Simulation summary

With HSE06, we obtain for Se_{S} in NaCl-type ScS (3.7% Se doping) an average DOS within approximately ±0.4 eV of the Fermi level of 0.422 states/eV per atom.